Simulation summary

## α-Al2O3 (R-3c), Ir on Al's site, charge +3, spin 3/2, about C3 symmetry, nucleus: Al with 6 O at 1.78 to 2.12 Å, 2.92 Å from the atom with the most spin, mean of 3 alike
hybrid DFT (HSE06) results
remark: the isotropic part lacks core polarization
principal ²⁷Al hyperfine value (smallest in size): 1.05 MHz
principal ²⁷Al hyperfine value (middle in size): 1.24 MHz
principal ²⁷Al hyperfine value (largest in size): 3.95 MHz